First-principles data

HSE06 hybrid DFT run on an O vacancy with added NH near the interface of amorphous Al2O3 on amorphous InGaZnO4, 0.2 Å into the amorphous InGaZnO4 from interface 1 (remark: one site in one model; a lower structure may be missing; the passivant doesn't stay bonded at the defect; includes a wider rearrangement of the stack; not checked against measurements) finished: binding energy relative to an isolated NH radical (positive if bound) with the Fermi level at the valence band maximum of amorphous InGaZnO4 = 5.79 eV, binding energy with respect to the gas-phase NH radical (positive when bound) for a Fermi level in the middle of the amorphous InGaZnO4 band gap = 3.17 eV
HSE06 hybrid DFT run on V_O–NH complex near the a-SiO2/a-InGaZnO4 interface (model 2), 0.4 Å into the amorphous SiO2 from interface 1 (remark: one site in one model; includes a wider rearrangement of the stack; not checked against measurements) finished: E_bind (>0 = bound) relative to free NH•, charge 0 before and after = 4.86 eV, binding energy relative to an isolated NH radical (positive if bound) with the Fermi level at the valence band maximum of amorphous InGaZnO4 = 1.76 eV, binding energy with respect to the gas-phase NH radical (positive when bound) for a Fermi level in the middle of the amorphous InGaZnO4 band gap = 4.39 eV, energy gained on binding a free NH radical with the Fermi level at the bottom of the amorphous InGaZnO4 conduction band = 4.86 eV